Simulation summary

With r2SCAN, we obtain for a slab model of the (0001) surface of Al3Cr (around 9 angstroms thick, outermost aluminum swapped out for zinc) a work function of 4.43 eV.

Calculations on the rhombohedral trinickel diselenide (10-10) surface (8.6 Å thick layer) with r2SCAN yield a work function of 4.97 eV.

Calculations on the Al4Co2Ni (11-20) surface (R3m) (5.4 Å thick layer) with AM05 (remark: doubtful) yield a work function of 4.03 eV.

Calculations on the (100) surface of La2YNi2B2N3 (I4/mmm) (5.5 Å film) with r²SCAN+rVV10 yield a work function of 2.81 eV.

Calculations on a slab model of the (110) surface of Cu2LaSbSn (thickness ≈ 9 Å, indexed as {100} in the underlying tetragonal cell, Ag substituted for the outermost Cu) with PBEsol yield a work function of 3.94 eV.

With PBEsol, we obtain for the (11-20) surface of BaAg2 (P6/mmm) (7.2 Å film) a work function of 3.08 eV.

With vdW-DF-cx, we obtain for the BaBiLi (11-20) surface (P6_3/mmc) (7.5 Å thick layer) a work function of 2.89 eV.

Calculations on the (110) surface of PdCuAl2 (Fm-3m) (8.5 Å film) with r²SCAN+SOC yield a work function of 4.77 eV.

With r²SCAN+SOC, we obtain for the (010) surface of Zr5C4N (Immm) (9.3 Å film) a work function of 3.42 eV.

With PBEsol, we obtain for the In2PtSc (100) surface (I4/mmm) (9.0 Å thick layer) a work function of 4.09 eV.

With PBEsol, we obtain for the AuC2InTi4 (11-20) surface (P-6m2) (7.7 Å thick layer) a work function of 3.56 eV.

With PBEsol, we obtain for the GeLaNNi2 (100) surface (Cmcm) (5.5 Å thick layer) a work function of 3.95 eV.

Calculations on a slab model of the (100) surface of GeIrLa2 (slab thickness of about 11 Å, indexed in the ordered cell, La atoms nearest the surface replaced with Y) with r2SCAN yield a work function of 3.43 eV.

Calculations on the AuCu2Sn4 (0001) surface (R-3m) (8.9 Å thick layer) with HSE06 (remark: doubtful) yield a work function of 4.43 eV.

With HSEsol, we obtain for a (001) film of Ni4Au2Sn7 (about 8 Å thick (on the ordered crystal's own axes), with In for the outermost Sn) a work function of 4.62 eV.

Calculations on the AsSc3Te (100) surface (P2_1/m) (6.4 Å thick layer) with LDA yield a work function of 2.56 eV.